## Rb2FrI3 in P-3m1
PBEsol results
volume: 51.8 Å³/atom